SnGeO4 (I41/a) by DFT-PBE -> electron effective mass m* 0.17 m0